Simulation summary

Q: What does r²SCAN give for ZrIn in P4/mmm, no. 123?
A: The heat of formation is -0.43 eV per atom.

Q: What does r²SCAN+rVV10 give for 1T-hafnium disulphide?
A: The heat of formation is -1.81 eV per atom.

Q: What does r²SCAN give for Li2ZnSi in P63/mmc?
A: The heat of formation is -0.32 eV per atom.

Task: estimate the GGA-PBE result for PbSnTa₂S₄ in P3̄m1, no. 164.
Answer: heat of formation -0.87 eV per atom

Q: What does r²SCAN+rVV10 give for TaO₂(ClO₂) in C2, no. 5?
A: The heat of formation is -1.61 eV per atom.

Task: estimate the r²SCAN result for ZrAl₃SiC₄ in P3m1, no. 156.
Answer: heat of formation -0.34 eV per atom

Task: estimate the r²SCAN result for LiPt2Zn in R3m.
Answer: heat of formation -0.50 eV per atom

Q: What does r²SCAN+rVV10 give for Hg₄TaCl₆ in C2/m, no. 12?
A: The heat of formation is -1.03 eV per atom.

Task: estimate the r²SCAN result for Fe₂N (diiron nitride) in P6₃/mmc, no. 194.
Answer: heat of formation 0.01 eV per atom
Measurements on Fe2N (phase not stated) find a formation enthalpy of -3.8 kJ/mol (298 K).

Task: estimate the r²SCAN result for Ba2PbBiO6 in Fm-3m.
Answer: heat of formation -1.95 eV per atom

Q: What does r²SCAN give for LiLaF4 in I41/a?
A: The heat of formation is -4.02 eV per atom.

Q: What does r²SCAN give for ThIr2Si2 in I4/mmm?
A: The heat of formation is -1.13 eV per atom.